Simulation summary

Within scalar-relativistic LDA, a free pair of neutral phosphorus and tantalum atoms (most stable electronic state found, E = 0 for the dissociated atoms) (remark: not checked against measurements; lacks spin-orbit coupling, which matters here) is found to have an interaction energy (1.5 Å apart) of 8.273 eV, an interaction energy (1.6 Å apart) of 2.472 eV, an interaction energy (1.8 Å apart) of -3.667 eV and an interaction energy (2 Å apart) of -5.703 eV.
a free pair of neutral helium and sulfur atoms (most stable electronic state found, E = 0 for the dissociated atoms) was studied in scalar-relativistic MP2 (remark: not checked against measurements), where its interaction energy (0.05 Å apart) equals 6613.5 eV, its interaction energy (0.07 Å apart) equals 4238.6 eV, its interaction energy (0.1 Å apart) equals 2536.0 eV, its interaction energy (0.125 Å apart) equals 1787.3 eV, its interaction energy (0.15 Å apart) equals 1320.6 eV and its interaction energy (0.2 Å apart) equals 800.0 eV.
Within scalar-relativistic LDA, an isolated neutral Ti–Ti atom pair (most stable electronic state found, E = 0 for the dissociated atoms) (remark: not checked against measurements) is found to have an interaction energy (1.8 Å apart) of -4.403 eV.
Within scalar-relativistic CCSD(T), an isolated neutral Cr–Cr atom pair (most stable electronic state found, E = 0 for the dissociated atoms) (remark: not checked against measurements) is found to have an interaction energy (1.5 Å apart) of 0.434 eV, an interaction energy (1.6 Å apart) of -0.187 eV and an interaction energy (1.8 Å apart) of -0.485 eV.
a free pair of neutral sodium and hafnium atoms (most stable electronic state found, E = 0 for the dissociated atoms) was studied in scalar-relativistic MP2 (remark: not checked against measurements), where its interaction energy (0.6 Å apart) equals 621.8 eV, its interaction energy (0.7 Å apart) equals 354.6 eV and its interaction energy (0.8 Å apart) equals 215.2 eV.
a free pair of neutral hydrogen and cadmium atoms (most stable electronic state found, E = 0 for the dissociated atoms) was studied in scalar-relativistic CCSD(T) (remark: not checked against measurements), where its interaction energy (1.2 Å apart) equals 2.417 eV, its interaction energy (1.3 Å apart) equals 1.007 eV, its interaction energy (1.4 Å apart) equals 0.135 eV and its interaction energy (1.5 Å apart) equals -0.374 eV.
Within scalar-relativistic CCSD(T), a free pair of neutral sodium and germanium atoms (most stable electronic state found, E = 0 for the dissociated atoms) (remark: not checked against measurements) is found to have an interaction energy (0.15 Å apart) of 11673.2 eV, an interaction energy (0.2 Å apart) of 6739.4 eV, an interaction energy (0.25 Å apart) of 4297.8 eV, an interaction energy (0.3 Å apart) of 2816.0 eV, an interaction energy (0.35 Å apart) of 1908.8 eV and an interaction energy (0.4 Å apart) of 1334.9 eV.
a free pair of neutral phosphorus and cadmium atoms (most stable electronic state found, E = 0 for the dissociated atoms) was studied in scalar-relativistic PBE0 (remark: not checked against measurements), where its interaction energy (1.2 Å apart) equals 45.93 eV, its interaction energy (1.3 Å apart) equals 30.52 eV, its interaction energy (1.4 Å apart) equals 20.36 eV, its interaction energy (1.5 Å apart) equals 13.51 eV, its interaction energy (1.6 Å apart) equals 8.832 eV and its interaction energy (1.8 Å apart) equals 3.484 eV.
Within scalar-relativistic PBE0, a free pair of neutral cobalt and gold atoms (most stable electronic state found, E = 0 for the dissociated atoms) (remark: not checked against measurements) is found to have an interaction energy (0.35 Å apart) of 7585.6 eV, an interaction energy (0.4 Å apart) of 5143.2 eV, an interaction energy (0.45 Å apart) of 3613.9 eV, an interaction energy (0.5 Å apart) of 2605.8 eV, an interaction energy (0.6 Å apart) of 1392.0 eV and an interaction energy (0.7 Å apart) of 760.5 eV.
a free pair of neutral phosphorus and palladium atoms (most stable electronic state found, E = 0 for the dissociated atoms) was studied in scalar-relativistic PBE0 (remark: not checked against measurements), where its interaction energy (2 Å apart) equals -2.060 eV.
a free pair of neutral rhenium and mercury atoms (most stable electronic state found, E = 0 for the dissociated atoms) was studied in scalar-relativistic ωB97M-V (remark: not checked against measurements), where its interaction energy (1 Å apart) equals 334.5 eV and its interaction energy (1.1 Å apart) equals 211.1 eV.
Within scalar-relativistic PBE0, a free pair of neutral carbon and iodine atoms (most stable electronic state found, E = 0 for the dissociated atoms) (remark: not checked against measurements) is found to have an interaction energy (0.5 Å apart) of 693.4 eV, an interaction energy (0.6 Å apart) of 399.3 eV, an interaction energy (0.7 Å apart) of 241.1 eV, an interaction energy (0.8 Å apart) of 152.8 eV, an interaction energy (0.9 Å apart) of 99.65 eV and an interaction energy (1 Å apart) of 65.15 eV.
Within scalar-relativistic Hartree-Fock, an isolated pair of neutral Ti and Ag atoms (lowest electronic state found, relative to the separate atoms) (remark: not checked against measurements) is found to have an interaction energy (0.25 Å apart) of 10612.5 eV, an interaction energy (0.3 Å apart) of 6958.0 eV, an interaction energy (0.35 Å apart) of 4674.8 eV, an interaction energy (0.4 Å apart) of 3273.3 eV, an interaction energy (0.45 Å apart) of 2362.2 eV and an interaction energy (0.5 Å apart) of 1749.7 eV.
a free pair of neutral copper and lutetium atoms (most stable electronic state found, E = 0 for the dissociated atoms) was studied in scalar-relativistic ωB97M-V (remark: not checked against measurements), where its interaction energy (1.4 Å apart) equals 20.66 eV, its interaction energy (1.5 Å apart) equals 12.86 eV, its interaction energy (1.6 Å apart) equals 7.947 eV, its interaction energy (1.8 Å apart) equals 2.532 eV, its interaction energy (2 Å apart) equals -0.136 eV and its interaction energy (2.2 Å apart) equals -1.444 eV.
Within scalar-relativistic Hartree-Fock, a free pair of neutral lithium and manganese atoms (most stable electronic state found, E = 0 for the dissociated atoms) (remark: not checked against measurements) is found to have an interaction energy (0.3 Å apart) of 708.6 eV, an interaction energy (0.35 Å apart) of 482.3 eV, an interaction energy (0.4 Å apart) of 340.7 eV, an interaction energy (0.45 Å apart) of 249.2 eV, an interaction energy (0.5 Å apart) of 188.0 eV and an interaction energy (0.6 Å apart) of 113.8 eV.
a free pair of neutral cobalt and arsenic atoms (most stable electronic state found, E = 0 for the dissociated atoms) was studied in scalar-relativistic Hartree-Fock (remark: not checked against measurements), where its interaction energy (0.25 Å apart) equals 9251.1 eV, its interaction energy (0.3 Å apart) equals 6051.2 eV, its interaction energy (0.35 Å apart) equals 4105.5 eV, its interaction energy (0.4 Å apart) equals 2767.5 eV, its interaction energy (0.45 Å apart) equals 1928.6 eV and its interaction energy (0.5 Å apart) equals 1391.5 eV.